Simulation summary

Ge3N4, film, in (0001) orientation,, thickness ~8 Å, P replacing the outermost N atoms
functional: LDA
calculated smallest direct gap: 0.919 eV

barium cadmium arsenide (Ba2CdAs2) (space group Cmc2_1, No. 36), (100) surface plane, thickness t = 4.6 Å
functional: GGA-PBEsol
calculated smallest direct gap: 1.040 eV